Calculated properties

α-quartz GeO2 (P3121), vacancy of O next to interstitial H by r2SCAN (remark: the host may rearrange around H_i(-1)) -> association energy (positive if bound) for V_O⁰ + H_i⁻¹ ⇌ (V_O-H_i)⁻¹ 0.50 eV
AuOF (R-3), vacancy on the F sublattice by r²SCAN with HSE06 band edges -> donor level (+1/0) above E_v 1.44 eV, donor level (+1/0) below E_c 1.79 eV, acceptor level (0/−1) above E_v 2.71 eV, acceptor level (0/−1) below E_c 0.52 eV